DFT results

compound	symmetry	case	functional	result
Pd2InBi	P4/mmm	-	r²SCAN	ΔE_f -0.36 eV atom⁻¹
TlSnI3	Cmcm, #63	-	HSE06	theoretical minimum direct band gap 2.29 eV
Cd2(CN2)F2	P2/m	-	r²SCAN	ΔE_f -1.04 eV atom⁻¹
Sr3I6Br2	C2/m	-	HSE06	net magnetic moment μ 0.00 μB/atom
Cs2Pt	P6_3/mmc, #194	-	GGA-PBE	theoretical minimum direct band gap 1.76 eV
half-Heusler ZrCoSb	F-43m, #216	-	r²SCAN	crystal density 8.09 g/cm^3; energy above the convex hull of competing phases -222 meV per atom; crystal binding energy relative to isolated atoms 5.09 eV atom⁻¹
NiIrTaTe2	Pnma, #62	-	r2SCAN+rVV10	ΔE_f -0.40 eV atom⁻¹
LaOs2P2	I4/mmm, #139	-	GGA-PBE	average volume per atom 18.1 Å³/atom
MnFeO4	I-4, #82	-	r2SCAN+U	theoretical electronic band gap 1.11 eV
CeMg2Cd3Zn	Fmm2, #42	-	GGA-PBE	average volume per atom 22.6 Å³/atom
LiMnF4	P2_1/c, #14	gap: HSE06, wavelength: 589, thickness: 500	an independent-particle absorption spectrum (r2SCAN+U, shifted to HSE06's gap)	theoretical blueshift of the optical absorption onset from the electronic band gap 0.10 eV; polarization anisotropy of the absorption onset 0.68 eV; abs. coeff. (589 nm) 0.00 per μm; maximum theoretical power conversion efficiency (PCE) of a solar absorber layer 500 nm thick 0.2 %; n(589 nm) 1.59; optical birefringence at 589 nm 0.065
ordered Ba0.5Sr0.5MgGe	Pmn2_1, #31	-	GGA-PBE	ΔE_f -0.52 eV atom⁻¹